Task: estimate the LDA result for the intermetallic Mg$_{2}$ScSn$_{3}$ (010) surface (space group Cmmm) (7.1 Å slab) (remark: doubtful).
Answer: work function 4.1 eV

Q: What does optB88-vdW give for the Sc$_{3}$AsTe$_{2}$ (010) surface (space group C2/c) (18.0 Å slab)?
A: The work function is 3.7 eV.